Computed values

## wet-etch step in which aqueous Cl⁻ breaks the Al-N bond of the AlN cluster model Al(OH)2(H2O)-NHAl(OH)2(H2O), 3 additional explicit waters, etchant concentration 1 mol/L, via initial coordination of the entering group to the metal
LC-ωPBE-D3(BJ)/SMD//B3LYP-D4 results
remark: this method missed its lab check; in ωB97M-V/SMD it lies below a neighboring minimum, so is no barrier from that side; includes the metal's uptake of water; the metal may hold too few waters; forms with a further bridge, which can be much lower, were left out
Gibbs energy of the first transition state relative to the separated reactants (Al-Cl forms, 25 °C): 14.5 kJ/mol

## acid-assisted hydrolytic rupture of the Si–Br bond in SiH(SiH3)2–Br (a cluster mimicking halogen-etched silicon) by the H3O⁺ ion in aqueous media, 3 extra explicit H2O, [etchant] = 1 M, associative pathway
ωB97M-V/SMD//B3LYP-D4 results
remark: this method missed its lab check; no saddle was found, so a constrained structure stands in for it; probably too high, as the hydronium must stay beside the bond
Gibbs energy of the first transition state relative to the separated reactants (Si-O forms, 25 °C): 54.6 kJ/mol

## the aqueous oxidation of the Si-Ge bond of Si(GeH3)2F-GeH3 (a cluster model of SiGe) by H2O2, 3 further explicit waters, etchant at 1 mol/L, multistep oxidation
ωB97M-V/C-PCM//B3LYP-D4 results
remark: this method missed its lab check; in ωB97M-V/SMD it lies below a neighboring minimum, so is no barrier from that side
Gibbs energy of the first transition state relative to the separated reactants (Si-O forms and H transfer, 25 °C): 53.8 kJ/mol

## wet-chemical Ge-Si bond oxidation in native-oxide-capped SiGe (cluster model Ge(OSiH3)3-SiH3) by aqueous HO2⁻, 3 additional explicit water molecules, 1 M etchant, stepwise oxidation
r²SCAN-D4/SMD//B3LYP-D4 results
remark: this method missed its lab check; the vibrations don't confirm a saddle
Gibbs energy of the first transition state relative to the separated reactants (Ge-O forms, 25 °C): 21.3 kJ/mol

## wet-etch step in which aqueous F⁻ breaks the Ge-Si bond of the SiGe cluster model Ge(SiH3)2(OH)-SiH3, 3 extra explicit H2O, [etchant] = 1 M, associative pathway
PBE0-D3(BJ)/SMD//B3LYP-D4 results
remark: this method missed its lab check; no saddle was found, so a constrained structure stands in for it
Gibbs energy of the first transition state relative to the separated reactants (Ge-F forms, 25 °C): 68.6 kJ/mol

## the aqueous cleavage of the Ge-O bond of Ge(OH)F2-OGe(OH)3 (a cluster model of GeO2) by OH⁻, 3 further explicit waters, etchant at 1 mol/L, associative path
LC-ωPBE-D3(BJ)/SMD//B3LYP-D4 results
remark: this method missed its lab check; in ωB97M-V/SMD it lies below a neighboring minimum, so is no barrier from that side
Gibbs energy of the first transition state relative to the separated reactants (Ge-O forms, 25 °C): -16.1 kJ/mol
Gibbs energy of the second transition state relative to the separated reactants (H transfer, 25 °C): -13.4 kJ/mol
Gibbs energy of the third transition state relative to the separated reactants (2 H transfers, 25 °C): -31.4 kJ/mol

## aqueous cleavage of the Si-H bond of Si(OSiH3)2(SiH3)-H (a cluster model of silicon's native oxide) by F⁻, 3 extra explicit H2O, [etchant] = 1 M, associative pathway
PBE0-D3(BJ)/SMD//B3LYP-D4 results
remark: this method missed its lab check; no saddle was found, so a constrained structure stands in for it
Gibbs energy of the first transition state relative to the separated reactants (Si-F forms, 25 °C): 56.5 kJ/mol

## H3PO4-assisted hydrolysis of the Si–O bond in Si(OSiH3)2(CH3)-OSiH3 (a low-k organosilicate cluster model) in aqueous solution, 3 extra explicit H2O, [etchant] = 1 M, associative pathway
LC-ωPBE-D3(BJ)/SMD//B3LYP-D4 results
remark: this method missed its lab check; in ωB97M-V/SMD it lies below a neighboring minimum, so is no barrier from that side
Gibbs energy of the first transition state relative to the separated reactants (Si-O forms and 2 H transfers, 25 °C): 97.0 kJ/mol

## bond-breaking attack of HF with HOAc on the Si–Si bond of the Si model cluster SiH2(SiH3)-SiH3 in water, associative route in 1 M pre-associated etchant with 3 extra explicit solvent waters
PBE0-D3(BJ)/SMD//B3LYP-D4 results
remark: this method missed its lab check; in ωB97M-V/SMD it lies below a neighboring minimum, so is no barrier from that side
Gibbs energy of the first transition state relative to the separated reactants (Si-F forms and 3 H transfers, 25 °C): 79.9 kJ/mol

## the aqueous oxidation of the Si-H bond of Si(OSiH3)3-H (a cluster model of silicon's native oxide) by H2O2 with HCl, 3 further explicit waters, etchant at 1 mol/L, its parts already together, multistep oxidation
PBE0-D3(BJ)/SMD//B3LYP-D4 results
remark: this method missed its lab check; in ωB97M-V/SMD it lies below a neighboring minimum, so is no barrier from that side
Gibbs energy of the first transition state relative to the separated reactants (Si-O forms and H transfer, 25 °C): 82.5 kJ/mol

## the aqueous oxidation of the Si-H bond of Si(OSiH3)3-H (a cluster model of silicon's native oxide) by H2O2, 3 further explicit waters, etchant at 1 mol/L, multistep oxidation
r²SCAN-D4/SMD//B3LYP-D4 results
remark: this method missed its lab check; in ωB97M-V/SMD it lies below a neighboring minimum, so is no barrier from that side
Gibbs energy of the first transition state relative to the separated reactants (Si-O forms and 2 H transfers, 25 °C): 62.0 kJ/mol

## Si-O bond-breaking step in wet etching of SiO2 (modeled by the Si(OH)3-OSiH3 cluster) by liquid water, associative route in pure H₂O, 3 explicit waters in addition to the reactants
PBE0-D3(BJ)/SMD//B3LYP-D4 results
remark: this method missed its lab check; in ωB97M-V/SMD it lies below a neighboring minimum, so is no barrier from that side
Gibbs energy of the first transition state relative to the separated reactants (Si-O forms, 25 °C): 56.3 kJ/mol
Gibbs energy of the second transition state relative to the separated reactants (2 H transfers, 25 °C): 75.1 kJ/mol
Gibbs energy of the third transition state relative to the separated reactants (H transfer, 25 °C): 75.4 kJ/mol